Relaxed structures from a DFT study of V on Al's site at the threading edge (a-type) dislocation in AlN (P63mc)

They can include metastable forms and reference structures, such as a clean host or a free molecule. Learned potentials proposed many of the starting structures, and made any amorphous part.

The defect in the dipole's cell (Al339N340V, charge +2), relaxed in r2SCAN:
680
Lattice="26.4386 0 -0.0002 1.6211 26.9622 -0.0001 0 0 9.9566" pbc="T T T"
Al 23.69 13.559 0.001
Al 25.132 16.32 0.013
Al 1.561 16.645 0
Al 26.352 19.279 0.022
Al 2.871 19.494 0.004
Al 27.387 22.062 0.002
Al 23.614 18.733 0.107
Al 20.974 19.133 0.056
Al 24.224 21.943 0.062
N 20.035 22.005 1.654
N 11.767 8.762 1.849
N 8.992 9.062 1.815
N 18.898 0.199 1.895
N 22.166 0.154 1.897
N 25.463 0.245 1.9
N 2.352 0.414 1.897
N 15.583 0.375 1.89
N 5.678 0.587 1.896
N 12.265 0.569 1.892
N 8.973 0.663 1.895
N 20.555 2.825 1.891
N 23.789 2.829 1.893
N 0.622 2.926 1.895
N 17.309 2.91 1.891
N 3.94 3.093 1.895
N 14.01 3.084 1.891
N 7.303 3.3 1.897
N 10.656 3.3 1.895
N 19 5.526 1.888
N 22.179 5.481 1.888
N 25.367 5.517 1.89
N 2.153 5.637 1.895
N 15.794 5.649 1.892
N 5.449 5.852 1.902
N 12.512 5.866 1.899
N 8.991 6.246 1.927
N 20.66 8.194 1.881
N 23.724 8.182 1.882
N 17.619 8.299 1.879
N 26.779 8.268 1.882
N 3.342 8.452 1.878
N 14.636 8.485 1.874
N 6.219 8.741 1.853
N 22.2 10.884 1.877
N 25.187 10.93 1.878
N 19.222 10.972 1.875
N 1.696 11.11 1.879
N 16.289 11.168 1.875
N 4.599 11.364 1.87
N 13.385 11.395 1.865
N 7.494 11.618 1.853
N 10.489 11.628 1.851
N 20.735 13.624 1.873
N 23.685 13.583 1.876
N 26.604 13.764 1.883
N 17.834 13.857 1.878
N 3.069 14.017 1.879
N 14.917 14.064 1.871
N 5.996 14.234 1.869
N 8.991 14.313 1.864
N 11.988 14.253 1.864
N 22.222 16.218 1.854
N 25.097 16.393 1.889
N 19.377 16.541 1.885
N 1.538 16.674 1.89
N 16.453 16.741 1.873
N 4.48 16.877 1.88
N 13.503 16.907 1.871
N 7.478 16.984 1.874
N 10.501 16.993 1.871
N 23.594 18.973 1.889
N 21.024 19.231 1.94
N 26.355 19.312 1.902
N 18.083 19.398 1.861
N 2.873 19.509 1.891
N 5.908 19.63 1.883
N 15.099 19.555 1.874
N 8.981 19.679 1.879
N 12.055 19.653 1.876
N 24.009 21.777 1.908
N 27.359 22.034 1.907
N 16.912 22.134 1.877
N 4.166 22.206 1.897
N 7.371 22.308 1.889
N 10.553 22.33 1.885
N 13.73 22.269 1.882
N 22.132 24.425 1.899
N 25.483 24.511 1.91
N 18.765 24.644 1.89
N 2.394 24.708 1.902
N 15.46 24.829 1.887
N 5.696 24.873 1.896
N 8.957 24.965 1.892
N 12.2 24.95 1.889
Al 18.424 21.149 2.416
Al 20.388 23.744 2.419
Al 18.918 2.025 2.469
Al 22.173 1.978 2.472
Al 25.445 2.055 2.475
Al 2.315 2.211 2.475
Al 15.623 2.186 2.468
Al 5.651 2.393 2.473
Al 12.296 2.382 2.469
Al 8.976 2.481 2.471
Al 20.579 4.632 2.473
Al 23.78 4.633 2.474
Al 0.567 4.723 2.476
Al 17.37 4.717 2.472
Al 3.84 4.883 2.478
Al 14.111 4.883 2.473
Al 7.198 5.092 2.497
Al 10.754 5.099 2.491
Al 19.104 7.325 2.477
Al 22.189 7.279 2.477
Al 25.281 7.313 2.479
Al 1.912 7.429 2.481
Al 16.054 7.447 2.477
Al 4.912 7.619 2.482
Al 13.07 7.636 2.477
Al 7.741 7.928 2.486
Al 10.252 7.939 2.486
Al 20.687 9.982 2.479
Al 23.708 9.968 2.481
Al 17.695 10.094 2.476
Al 26.715 10.058 2.481
Al 3.233 10.248 2.478
Al 14.755 10.286 2.472
Al 6.133 10.517 2.47
Al 11.857 10.537 2.467
Al 8.994 10.76 2.466
Al 22.2 12.654 2.483
Al 25.193 12.702 2.486
Al 19.222 12.751 2.479
Al 1.694 12.898 2.482
Al 16.306 12.965 2.472
Al 4.6 13.149 2.475
Al 13.392 13.181 2.469
Al 7.513 13.367 2.473
Al 10.475 13.377 2.471
Al 23.702 15.328 2.496
Al 20.717 15.377 2.487
Al 26.624 15.537 2.495
Al 17.842 15.65 2.476
Al 3.077 15.804 2.483
Al 14.921 15.852 2.471
Al 6.009 16.005 2.477
Al 11.976 16.024 2.471
Al 8.991 16.081 2.473
Al 22.211 17.907 2.513
Al 25.082 18.139 2.538
Al 19.474 18.34 2.479
Al 1.473 18.461 2.495
Al 16.529 18.524 2.47
Al 4.431 18.658 2.483
Al 13.541 18.688 2.469
Al 7.458 18.762 2.475
Al 10.508 18.771 2.471
Al 22.637 20.473 2.483
Al 25.849 21.037 2.509
Al 2.618 21.277 2.484
Al 15.262 21.332 2.462
Al 5.803 21.41 2.475
Al 12.116 21.436 2.467
Al 8.966 21.462 2.471
Al 23.847 23.613 2.493
Al 27.227 23.822 2.485
Al 17.046 23.927 2.463
Al 4.092 23.993 2.478
Al 7.347 24.097 2.473
Al 10.57 24.122 2.469
Al 13.79 24.062 2.466
Al 22.148 26.289 2.47
Al 25.459 26.338 2.479
Al 2.352 26.505 2.477
Al 18.819 26.458 2.465
Al 15.499 26.635 2.466
Al 5.671 26.67 2.474
Al 8.957 26.767 2.471
Al 12.216 26.755 2.468
N 7.71 7.837 4.339
N 10.283 7.843 4.338
N 11.854 10.507 4.348
N 8.995 10.73 4.323
N 7.521 13.349 4.348
N 10.468 13.358 4.346
N 18.512 21.164 4.344
N 20.408 23.701 4.336
N 18.918 2.033 4.38
N 22.171 1.986 4.383
N 25.443 2.073 4.384
N 2.314 2.237 4.385
N 15.626 2.2 4.38
N 5.655 2.418 4.388
N 12.297 2.401 4.384
N 8.979 2.501 4.386
N 20.581 4.638 4.377
N 23.778 4.643 4.378
N 0.562 4.739 4.379
N 17.375 4.725 4.377
N 3.835 4.904 4.383
N 14.119 4.897 4.38
N 7.216 5.125 4.39
N 10.747 5.125 4.387
N 19.11 7.321 4.368
N 22.189 7.279 4.37
N 25.275 7.314 4.371
N 1.897 7.422 4.368
N 16.07 7.434 4.365
N 4.881 7.595 4.36
N 13.103 7.607 4.357
N 20.684 9.974 4.367
N 23.709 9.963 4.369
N 26.719 10.048 4.368
N 17.69 10.079 4.364
N 3.237 10.231 4.365
N 14.752 10.264 4.361
N 6.137 10.489 4.351
N 22.199 12.646 4.367
N 19.209 12.734 4.364
N 25.202 12.692 4.369
N 1.704 12.886 4.37
N 16.293 12.944 4.363
N 4.612 13.131 4.363
N 13.381 13.162 4.357
N 23.706 15.314 4.369
N 20.708 15.357 4.364
N 26.619 15.535 4.378
N 17.83 15.627 4.364
N 3.078 15.792 4.372
N 14.916 15.839 4.361
N 6.013 15.994 4.363
N 11.972 16.013 4.357
N 8.991 16.072 4.357
N 22.234 17.872 4.357
N 25.024 18.152 4.397
N 19.452 18.291 4.356
N 1.439 18.454 4.385
N 16.546 18.523 4.364
N 4.416 18.654 4.377
N 13.55 18.684 4.364
N 7.454 18.761 4.369
N 10.51 18.77 4.365
N 22.536 20.6 4.406
N 25.767 21.064 4.431
N 2.583 21.288 4.4
N 15.3 21.341 4.374
N 5.791 21.42 4.384
N 12.13 21.444 4.374
N 8.967 21.472 4.376
N 23.833 23.618 4.405
N 27.209 23.841 4.399
N 17.069 23.935 4.377
N 4.082 24.013 4.39
N 7.346 24.115 4.383
N 10.575 24.136 4.379
N 13.803 24.075 4.377
N 22.144 26.283 4.387
N 25.453 26.352 4.392
N 2.347 26.53 4.389
N 18.826 26.461 4.379
N 5.672 26.695 4.387
N 15.506 26.65 4.38
N 8.961 26.787 4.384
N 12.221 26.773 4.381
Al 10.652 3.329 4.948
Al 5.438 5.864 4.937
Al 12.522 5.876 4.932
Al 8.987 6.307 4.856
Al 11.762 8.724 4.949
Al 8.994 9.002 4.936
Al 18.746 24.684 4.948
Al 18.895 0.241 4.958
Al 22.175 0.192 4.962
Al 25.476 0.284 4.964
Al 2.36 0.45 4.964
Al 15.571 0.413 4.957
Al 5.681 0.616 4.96
Al 12.256 0.598 4.955
Al 8.97 0.687 4.956
Al 17.306 2.94 4.956
Al 20.557 2.853 4.959
Al 23.795 2.857 4.96
Al 0.628 2.957 4.96
Al 3.942 3.124 4.958
Al 14.005 3.115 4.953
Al 7.303 3.331 4.95
Al 19.003 5.539 4.957
Al 22.181 5.495 4.96
Al 25.366 5.532 4.959
Al 2.147 5.652 4.955
Al 15.802 5.661 4.95
Al 20.66 8.19 4.964
Al 23.725 8.179 4.965
Al 17.621 8.29 4.961
Al 26.779 8.262 4.965
Al 3.338 8.439 4.963
Al 14.64 8.467 4.959
Al 6.224 8.706 4.952
Al 22.199 10.868 4.971
Al 25.196 10.914 4.972
Al 19.212 10.951 4.967
Al 1.708 11.091 4.968
Al 16.275 11.142 4.961
Al 4.615 11.338 4.962
Al 13.371 11.368 4.957
Al 7.507 11.588 4.957
Al 10.477 11.596 4.955
Al 20.722 13.591 4.975
Al 23.693 13.556 4.981
Al 26.62 13.743 4.975
Al 17.813 13.82 4.964
Al 3.089 13.991 4.969
Al 14.898 14.035 4.96
Al 6.012 14.211 4.963
Al 11.971 14.229 4.959
Al 8.992 14.295 4.958
Al 22.219 16.173 5
Al 25.095 16.369 4.994
Al 19.355 16.479 4.969
Al 1.551 16.649 4.982
Al 16.438 16.71 4.964
Al 4.49 16.857 4.972
Al 13.489 16.886 4.962
Al 7.482 16.971 4.965
Al 10.495 16.979 4.961
Al 23.521 18.981 5.041
Al 21.006 19.05 4.976
Al 26.329 19.292 5.008
Al 18.095 19.361 4.97
Al 2.859 19.495 4.984
Al 15.097 19.539 4.963
Al 5.904 19.625 4.972
Al 12.051 19.647 4.962
Al 8.978 19.677 4.965
Al 23.983 21.809 5.017
Al 20.038 22.032 5.026
Al 16.913 22.148 4.956
Al 27.354 22.057 4.993
Al 4.166 22.222 4.975
Al 7.37 22.32 4.966
Al 10.552 22.34 4.962
Al 13.727 22.28 4.961
Al 22.154 24.471 4.955
Al 25.502 24.554 4.973
Al 2.404 24.742 4.972
Al 5.701 24.9 4.967
Al 15.446 24.858 4.958
Al 8.958 24.986 4.961
Al 12.193 24.971 4.959
N 6.219 8.741 6.831
N 11.767 8.761 6.828
N 8.992 9.062 6.793
N 4.598 11.364 6.848
N 13.385 11.395 6.844
N 7.494 11.619 6.831
N 10.489 11.628 6.829
N 14.916 14.063 6.849
N 5.995 14.234 6.847
N 8.991 14.314 6.842
N 11.987 14.253 6.843
N 13.501 16.908 6.849
N 10.5 16.993 6.849
N 20.949 19.165 6.824
N 20.238 21.905 6.84
N 18.898 0.203 6.873
N 22.165 0.159 6.877
N 25.464 0.248 6.877
N 2.352 0.413 6.876
N 15.589 0.368 6.871
N 5.678 0.587 6.875
N 12.267 0.566 6.871
N 8.973 0.662 6.874
N 20.554 2.827 6.869
N 23.79 2.83 6.871
N 0.623 2.927 6.872
N 17.309 2.911 6.869
N 3.94 3.093 6.873
N 14.011 3.082 6.87
N 7.303 3.3 6.875
N 10.656 3.299 6.873
N 18.999 5.527 6.867
N 22.179 5.482 6.866
N 25.367 5.518 6.869
N 2.154 5.638 6.873
N 15.794 5.649 6.87
N 5.449 5.852 6.88
N 12.513 5.865 6.877
N 8.991 6.246 6.905
N 20.66 8.194 6.859
N 23.724 8.182 6.861
N 17.619 8.299 6.858
N 26.779 8.269 6.861
N 3.341 8.453 6.856
N 14.635 8.484 6.852
N 22.2 10.885 6.856
N 25.186 10.933 6.858
N 19.222 10.971 6.854
N 1.694 11.113 6.856
N 16.287 11.166 6.853
N 20.734 13.625 6.853
N 23.683 13.589 6.857
N 26.6 13.771 6.86
N 17.83 13.851 6.855
N 3.068 14.018 6.858
N 22.216 16.236 6.86
N 25.084 16.411 6.867
N 19.361 16.523 6.858
N 1.535 16.678 6.869
N 16.449 16.74 6.852
N 4.478 16.877 6.859
N 7.477 16.984 6.852
N 23.528 19.095 6.908
N 26.337 19.321 6.884
N 18.077 19.399 6.853
N 2.861 19.507 6.869
N 5.904 19.629 6.862
N 15.096 19.555 6.85
N 8.979 19.679 6.857
N 12.054 19.653 6.854
N 23.918 21.809 6.935
N 27.331 22.032 6.897
N 16.958 22.121 6.859
N 4.159 22.204 6.877
N 7.369 22.307 6.868
N 10.556 22.329 6.864
N 13.741 22.267 6.862
N 22.131 24.444 6.883
N 25.482 24.52 6.889
N 18.792 24.62 6.864
N 2.39 24.707 6.882
N 15.469 24.822 6.867
N 5.694 24.872 6.875
N 12.203 24.948 6.868
N 8.958 24.964 6.87
Al 22.157 20.651 7.346
Al 18.917 2.025 7.447
Al 22.172 1.98 7.449
Al 15.625 2.181 7.446
Al 12.297 2.38 7.447
Al 8.977 2.48 7.449
Al 17.37 4.717 7.45
Al 14.754 10.285 7.45
Al 6.132 10.517 7.449
Al 11.857 10.536 7.445
Al 8.993 10.76 7.444
Al 13.391 13.181 7.447
Al 10.474 13.377 7.449
Al 14.918 15.852 7.448
Al 11.975 16.024 7.449
Al 16.525 18.527 7.444
Al 13.54 18.689 7.447
Al 10.507 18.772 7.449
Al 25.755 21.046 7.435
Al 18.514 21.147 7.392
Al 15.285 21.331 7.436
Al 12.121 21.436 7.444
Al 8.966 21.462 7.449
Al 23.842 23.622 7.443
Al 20.421 23.696 7.387
Al 17.063 23.918 7.432
Al 10.571 24.121 7.447
Al 13.795 24.06 7.443
Al 22.146 26.291 7.442
Al 25.459 26.343 7.447
Al 18.829 26.441 7.439
Al 15.503 26.63 7.443
Al 8.958 26.766 7.449
Al 12.218 26.754 7.446
Al 25.446 2.056 7.451
Al 2.315 2.211 7.453
Al 5.651 2.393 7.452
Al 20.579 4.633 7.451
Al 23.78 4.635 7.452
Al 0.567 4.724 7.454
Al 3.84 4.883 7.456
Al 14.111 4.882 7.451
Al 7.198 5.092 7.475
Al 10.755 5.098 7.469
Al 19.104 7.326 7.455
Al 22.189 7.279 7.456
Al 25.281 7.314 7.457
Al 1.912 7.43 7.459
Al 16.053 7.446 7.455
Al 4.912 7.619 7.46
Al 13.069 7.635 7.456
Al 7.741 7.928 7.465
Al 10.252 7.939 7.464
Al 20.687 9.982 7.457
Al 23.707 9.969 7.459
Al 17.694 10.094 7.455
Al 26.715 10.06 7.459
Al 3.233 10.249 7.455
Al 22.199 12.656 7.461
Al 25.191 12.707 7.463
Al 19.221 12.751 7.457
Al 1.691 12.902 7.458
Al 16.303 12.962 7.451
Al 4.599 13.15 7.453
Al 7.512 13.368 7.451
Al 23.698 15.339 7.472
Al 20.712 15.381 7.463
Al 26.613 15.55 7.463
Al 17.833 15.64 7.454
Al 3.073 15.807 7.461
Al 6.008 16.006 7.455
Al 8.99 16.081 7.451
Al 22.214 17.964 7.458
Al 25.014 18.182 7.462
Al 19.446 18.309 7.457
Al 1.451 18.465 7.471
Al 4.423 18.658 7.459
Al 7.456 18.762 7.453
Al 2.599 21.276 7.454
Al 5.799 21.409 7.452
Al 27.217 23.822 7.456
Al 4.088 23.991 7.455
Al 7.347 24.097 7.451
Al 2.35 26.505 7.453
Al 5.671 26.669 7.451
N 19.11 7.322 9.347
N 22.188 7.279 9.349
N 25.275 7.314 9.349
N 1.897 7.423 9.346
N 16.071 7.434 9.343
N 4.881 7.594 9.338
N 13.104 7.607 9.336
N 7.71 7.837 9.317
N 10.283 7.843 9.316
N 20.684 9.976 9.345
N 23.708 9.964 9.347
N 26.719 10.048 9.346
N 17.69 10.08 9.342
N 3.239 10.229 9.343
N 14.752 10.264 9.339
N 6.138 10.488 9.329
N 11.855 10.507 9.326
N 8.995 10.73 9.302
N 22.198 12.65 9.345
N 19.21 12.737 9.342
N 25.201 12.695 9.347
N 1.71 12.877 9.346
N 16.293 12.944 9.341
N 4.615 13.129 9.341
N 13.381 13.161 9.335
N 7.522 13.349 9.327
N 10.469 13.358 9.325
N 23.703 15.327 9.348
N 20.703 15.368 9.34
N 26.643 15.512 9.348
N 17.828 15.626 9.345
N 14.913 15.837 9.339
N 6.017 15.993 9.341
N 11.971 16.012 9.335
N 8.992 16.071 9.335
N 22.205 17.947 9.333
N 25.092 18.096 9.34
N 16.537 18.519 9.339
N 13.548 18.684 9.342
N 7.457 18.761 9.347
N 10.51 18.77 9.343
N 21.678 20.845 9.343
N 18.523 21.177 9.344
N 15.302 21.339 9.349
N 18.917 2.029 9.36
N 22.17 1.99 9.361
N 25.446 2.08 9.361
N 2.314 2.238 9.363
N 15.627 2.198 9.357
N 5.655 2.419 9.366
N 12.297 2.401 9.362
N 8.979 2.501 9.365
N 20.58 4.639 9.355
N 23.778 4.645 9.356
N 0.562 4.741 9.358
N 17.376 4.724 9.355
N 3.835 4.904 9.362
N 14.12 4.896 9.358
N 7.217 5.125 9.368
N 10.747 5.125 9.365
N 3.086 15.789 9.35
N 19.457 18.291 9.351
N 1.456 18.452 9.363
N 4.423 18.653 9.354
N 25.773 21.053 9.388
N 2.591 21.286 9.373
N 5.793 21.42 9.361
N 12.13 21.444 9.351
N 8.968 21.472 9.354
N 20.412 23.684 9.352
N 23.865 23.652 9.385
N 27.213 23.844 9.377
N 17.064 23.934 9.351
N 4.084 24.014 9.368
N 7.347 24.116 9.361
N 10.575 24.136 9.357
N 13.802 24.075 9.355
N 22.146 26.281 9.366
N 18.829 26.446 9.356
N 25.46 26.372 9.366
N 2.348 26.533 9.367
N 5.672 26.696 9.365
N 15.505 26.65 9.357
N 8.961 26.788 9.362
N 12.22 26.773 9.359
Al 8.987 6.307 9.834
Al 18.893 0.236 9.936
Al 22.178 0.2 9.939
Al 25.482 0.295 9.943
Al 15.571 0.412 9.933
Al 2.362 0.452 9.942
Al 5.682 0.617 9.938
Al 12.255 0.599 9.933
Al 8.97 0.687 9.934
Al 17.306 2.94 9.934
Al 20.555 2.853 9.937
Al 23.796 2.86 9.938
Al 0.629 2.96 9.939
Al 3.942 3.125 9.936
Al 14.005 3.114 9.931
Al 7.303 3.331 9.928
Al 10.652 3.329 9.926
Al 19.003 5.54 9.935
Al 22.181 5.496 9.938
Al 25.366 5.533 9.937
Al 2.147 5.653 9.933
Al 15.802 5.661 9.929
Al 5.438 5.863 9.915
Al 12.523 5.876 9.911
Al 20.66 8.191 9.942
Al 23.725 8.18 9.943
Al 17.621 8.29 9.939
Al 26.779 8.262 9.943
Al 3.339 8.437 9.942
Al 14.641 8.467 9.937
Al 6.225 8.706 9.93
Al 11.762 8.724 9.927
Al 8.994 9.002 9.914
Al 22.199 10.87 9.949
Al 25.195 10.914 9.949
Al 19.213 10.953 9.945
Al 1.711 11.086 9.946
Al 16.275 11.142 9.939
Al 4.615 11.338 9.94
Al 13.371 11.367 9.935
Al 7.508 11.587 9.935
Al 10.478 11.596 9.933
Al 17.812 13.821 9.943
Al 3.092 13.989 9.946
Al 14.897 14.034 9.938
Al 6.014 14.21 9.941
Al 11.972 14.229 9.937
Al 8.992 14.294 9.937
Al 16.435 16.706 9.942
Al 4.496 16.857 9.95
Al 13.488 16.886 9.94
Al 7.484 16.971 9.943
Al 10.495 16.979 9.94
Al 18.082 19.341 9.944
Al 15.093 19.54 9.942
Al 5.908 19.625 9.95
Al 12.051 19.647 9.941
Al 8.98 19.677 9.943
V 20.215 21.911 9.873
Al 16.902 22.159 9.939
Al 7.372 22.32 9.944
Al 10.552 22.34 9.939
Al 13.726 22.28 9.936
Al 18.717 24.676 9.948
Al 5.703 24.901 9.945
Al 15.441 24.859 9.934
Al 8.958 24.986 9.94
Al 12.192 24.971 9.937
Al 20.722 13.597 9.952
Al 26.63 13.728 9.954
Al 22.207 16.192 9.955
Al 19.35 16.486 9.953
Al 4.172 22.223 9.951
Al 22.195 24.488 9.952
Al 25.535 24.596 9.954
Al 2.411 24.748 9.95
